Compound  Space group  Method  Largest spin moment on one atom [μB]
CrKSeTe  R3m, rhombohedral  Hartree-Fock  3.439